Simulation summary

orthorhombic CoTbSi₂ (space group Cmcm) by r2SCAN -> bulk modulus 134 GPa
Y6AgIn5 (space group Cmmm) by r2SCAN -> bulk modulus 64 GPa
triclinic Ag₂BaGeTeS₃ (space group P1) by r²SCAN+rVV10 -> bulk modulus 35 GPa
Sr5Ti4MoO15 (space group Cmmm) by r²SCAN+U -> bulk modulus 185 GPa